{"compound": "HfTiNbSn", "space_group": "P4mm", "method": "HSE06 hybrid DFT", "ΔH_f [eV/atom]": -0.29}